Calculated properties

| Compound | Symmetry | Case | Theory | Remark | Result |
|---|---|---|---|---|---|
| Nb,N-codoped polar orthorhombic Hf₀.₅Zr₀.₅O₂ (Pca2₁) with Nb on 12.5% of cation sites and N on 6.25% of anion sites | - | stress-free, one quasi-random Hf14Zr14Nb4O60N4 cell, uniform polarization reversal with the polar and spacer layers swapping roles | r2SCAN+rVV10 | - | mean anion displacement relative to the cations 0.577 Å; mean effective charge of an anion over its switching displacement -2.03 e |
| HfO₂:Er (18.8 cat%) in the monoclinic P21/c phase with compensating V_O on 4.69% of sites | - | stress-free, one quasi-random Hf26Er6O61 cell | DFT (r2SCAN) | not checked against measurements | smallest pseudocubic lattice constant 5.183 Å; b_pc (a_pc ≤ b_pc ≤ c_pc) 5.205 Å; longest pseudocubic lattice constant 5.331 Å |
| cyclo[C(CH₂CH₃)(SiI₂)CHCHCHCH]* → cyclo[C(CH₂CH₃)(SiI)CHCHCHCH]* + I* on the Si-terminated (111) surface of CoSi₂ | - | - | r2SCAN+rVV10//rev-vdW-DF2 | not checked against measurements | reaction energy at infinite separation of the adsorbed species -0.61 eV |
| fluorinated monoclinic HfO2(001), with 7.6 bridging F per nm² | - | etch step *HfF2 + *O + HF(g) + H2O(g) → *HfF2-F + *O-H + H2O(g) (HF splitting its H-F bond over HfF2 and O, with H2O as the proton's relay), 1.06 nm² cell | RPBE//r2SCAN+rVV10 | not checked against measurements; no saddle was found; the barrier from the intact adsorbed state is unknown; the surface is metastable, as it has a lower form | highest overall barrier between any state and a later state, with the desorption step counted 0.35 eV |
| low-cristobalite SiO₂(101) (single-silanol coverage: 4.9 nm⁻²) | - | band of the Si-O stretch of OH bonded to Si (mixed with the bend of OH bonded to Si; motion of the slab's own bonds; 4 modes per cell) at the reacting site before the step O-H* + GaMe3 → O-GaMe2* + CH4, 1.6 nm² cell | DFT (PBEsol) | not checked against measurements | IR intensity per cell with the field normal to the surface 300 km/mol |
| freestanding (100)-oriented monoclinic Hf₀.₅Zr₀.₅O₂ (P21/c) thin film with a thickness of 6 cation layers | - | Hf and Zr in alternate planes, with 1 × (3 O replaced by 2 N) on each face per 27 Å² cell | LDA on r2SCAN+rVV10 geometries | not checked against measurements | specific surface energy (mean of both faces, relative to the crystal and free NH3 and H2O at 0 K) 4.73 J/m^2; ΔE vs. bulk m-phase (P21/c) and free NH₃ and H₂O at 0 K 1350.5 meV per cation; ΔE_rxn for the bare film reacting with NH₃ to release H₂O, per 3 O exchanged for 2 N (negative = exothermic) 4.819 eV; absolute value of the vacuum-level discontinuity across the film 0.01 eV |
| a-In–Ga–Zn–O with cation ratio In:Ga:Zn = 2:2:1 | - | O atom (neighbours Ga at 1.84 Å (which has 4 O), Zn at 1.94 Å (4 O), Ga at 1.97 Å (5 O)), defect-free, quenched sample 2, 1 eV broadening, energy scale calibrated to ZnO's measured peak | r2SCAN with half a core hole | not checked against measurements; a learned potential made the glass | oxygen K-edge photoabsorption cross section at peak 1 of 3 1.10 Mb; O K-edge XANES peak height (absolute cross section, 2nd of 3 peaks) 1.12 Mb; O K-edge XANES peak cross-section (peak 3 of 3) 0.90 Mb |
| bare W(110) | - | reaction HfCp(NMe2)3 → C11H22HfN3* + H* (by C-H scission; HfCp(NMe2)3 = (cyclopentadienyl)tris(dimethylamido)hafnium) at a full inhibitor layer of trichloro(propyl)silane (bound by Si(nPr)Cl3 → SiC3H7* + 3 Cl*; 1.3 per nm²), 1.48 nm² cell | rev-vdW-DF2//r2SCAN+rVV10 | not checked against measurements; the inhibitors move aside, over an unknown barrier | saddle-point energy relative to the isolated reactants -0.24 eV; barrier height measured from the adsorbed state 0.58 eV; ΔE_TS, inhibited minus uninhibited surface, each at its best site 2.43 eV; ΔE, separated reactants → adsorbed products -1.24 eV |
| Ru(0001)-(2×2) with 0.25 ML of O in hcp sites | - | S atom (in CH3O3S; bonded to 3 O and C) of reacted MeSO3H (split into CH3O3S (on Ru) and H (on O)), coverage 0.99 per nm² | PBEsol ΔSCF on r2SCAN+rVV10 geometries | its lab check passed, but had no case like this; other products may be lower | BE(S 2p3/2) relative to the Fermi edge with single-line experimental calibration 168.11 eV |
| a-In–Ga–Zn–O with cation ratio In:Ga:Zn = 1:1:2 | - | O atom (bonded to 2 In, 1 Ga and 1 Zn; 2.79 Å from the defect) at an O vacancy (charge 0; the missing O was bonded to 1 In, 1 Ga and 2 Zn; nearest metals Zn at 1.6 Å, In at 1.9 Å, Zn at 2.3 Å, Ga at 2.5 Å and Zn at 3.2 Å) | HSE06 on r2SCAN geometries | such values missed their lab check; a learned potential made the glass; it may ionize in a larger cell; includes a lasting rearrangement of the glass | ¹⁷O quadrupolar coupling constant C_Q -4.51 MHz |
| amorphous In-Zn oxide (In:Zn = 1:3) | - | O atom (bonded to 4 Zn; 3.07 Å from the defect) at an O vacancy (charge 0; the missing O was bonded to 2 In and 1 Zn; nearest metals Zn at 1.6 Å, In at 1.9 Å, In at 2.3 Å, Zn at 2.7 Å and Zn at 3.1 Å) | LAK on r2SCAN geometries | such values missed their lab check; a learned potential made the glass; it may ionize in a larger cell | ¹⁷O quadrupolar coupling constant C_Q 2.65 MHz |
| monoclinic Ga₂O₃ | - | C in an interstitial position (Cᵢ), net spin 0 μB at charge +2 and 1 μB at charge +1 | hybrid DFT (HSE06) | one charge is never the lowest (negative U) | (+/2+) double donor level above the valence band 3.77 eV; (+/2+) double donor level below the conduction band 0.44 eV |
| low-density amorphous InGaZnO₄ (5.53 g/cm³) | - | O atom (bonded to 1 In, 1 Ga and 2 Zn; 2.72 Å from the defect) at an O vacancy (charge +2; the missing O was bonded to 1 Ga and 3 Zn; nearest metals Ga at 2.3 Å, Zn at 2.6 Å, Zn at 3.1 Å, Zn at 3.5 Å and Ga at 3.6 Å) | HSE06 on r2SCAN geometries | such values missed their lab check; a learned potential made the glass; the sign means little, as η is near 1 | ¹⁷O quadrupolar coupling constant C_Q -3.90 MHz |
| wurtzite-structure GaN with 4.17% of its cation sites occupied by Sb | - | stress-free, one quasi-random Ga46Sb2N48 cell, single domain | DFT (PBEsol) | not checked against measurements | e31 -0.34 C/m²; e15 -0.24 C/m²; substrate-clamped piezoelectric coefficient (e31,f) -0.37 C/m² |
| monoclinic ZrO₂ | P2₁/c, no. 14 | La at the Zr position (La_Zr), charge +1, spin 1, about C1 symmetry, nucleus: Zr with 7 O at 2.05 to 2.21 Å, 2.05 Å from the atom with the most spin | PBEsol on HSE06 geometries | a lower, rearranged state exists | ⁹¹Zr quadrupole coupling constant C_Q 14.5 MHz; net unpaired spin inside the atomic Voronoi polyhedron -0.016 electrons |
| Si(111) slab with a single H atom adsorbed on every top-layer atom | - | band of the antisymmetric deformation of CH3 bonded to N (the higher in wavenumber of 2 such; 3 modes per cell) at the reacting site after the step Si-H* + Hf(NEtMe)4 → Si-Hf(NEtMe)3* + HNEtMe, 1.2 nm² cell | rev-vdW-DF2 | the product may have lower forms | intensity-weighted centroid of the harmonic frequencies 1456 cm^-1 |
| a-In–Ga–Zn–O with cation ratio In:Ga:Zn = 5:1:3 | - | Ga atom (bonded to 4 O at 1.80 to 1.86 Å), defect-free, quenched sample 2 | r2SCAN with semicore states | such values missed their lab check; a learned potential made the glass | C_Q(⁷¹Ga) 14.1 MHz |
| (110)-oriented all-bcc Mo/Nb/Mo sandwich with a spacer of 4 Nb monolayers | - | listed from the bottom up, strained by up to 3.1%, close-packed rows parallel | LAK + Landauer transport | the same calculation in r2SCAN missed its lab check on sharp joins of pure metals; an idealized interface | specific resistance 0.951 fΩ m²; average probability of electron reflection 50.7 %; Landauer conductance per unit cross-sectional area 0.5331 ×10¹⁵ S/m² |
| zincblende InAs | - | Zr at the In position (Zr_In), charge +1, no free-carrier scattering | r2SCAN + T-matrix and Boltzmann transport | this method missed its lab check on dopants that give free carriers; the defect's scattering is probably a little low; the host's gap nearly or wholly closes in this functional | defect concentration n_d that lowers κ_L by 10% at 300 K 1.5e+19 per cm³; defect concentration n_d that lowers κ_L by 50% at 300 K 2.3e+20 per cm³ |
| amorphous-phase In₂O₃ | - | O atom (bonded to 4 In; 3.52 Å from the defect) at interstitial H (charge -1; as a hydroxyl; nearest metals In at 2.6 Å, In at 2.7 Å, In at 2.8 Å, In at 2.9 Å and In at 2.9 Å) | DFT (r2SCAN) | such values missed their lab check; a learned potential made the glass; it may ionize in a larger cell; metals trap two of the electrons, and in HSE06 such forms are almost never as stable as charge +1; includes a lasting rearrangement of the glass | ¹⁷O quadrupolar coupling constant C_Q -3.19 MHz; EFG tensor asymmetry 0.35 |
| LiNbO3 | R3c | LiNbO3-type structure, in shear on (01-12) along [0-111], other stresses relaxed | DFT (r2SCAN) | - | τ_true(γ = 16.6%) 10.6 GPa; τ_true(γ = 17.5%) 10.5 GPa; τ_true(γ = 17.9%) 10.1 GPa; τ_true(γ = 18.4%) 9.56 GPa; τ_true(γ = 19.2%) 8.16 GPa; τ_true(γ = 21%) 6.09 GPa |
| reaction MoCpN* → MoN* + (Cp)* on Mo(111) | - | - | r2SCAN+rVV10//rev-vdW-DF2 | this method puts whole depositions too far uphill | reaction energy at infinite separation of the adsorbed species 0.46 eV |
| clean (101) facet of anatase-phase TiO₂ | - | ordered monolayer of the alcohol C8H18O (R-OH → RO* + H*, R = octyl, H* on a surface anion), 5.17 molecules per nm², 2 per cell | rev-vdW-DF2 | this kind of calculation missed its lab check; such tilts were far too large; protons moved, so the layer isn't quite the equation's product | avg. tail tilt vs. surface normal 27.5 ° |
| AlN(10-10) (clean surface) | - | F atom (bonded to Si, and to Al of the surface; one of 2 alike) of intact adsorbed SiF4, coverage 1.08 per nm² | HSE06 ΔSCF on r2SCAN+rVV10 geometries | not checked against measurements; at best metastable, as a reacted form is lower; less sure, as electrons probably drifted into a level that the hole pulls down | F 1s binding energy shift relative to F bonded to Si in gas-phase SiF₄ -0.04 eV |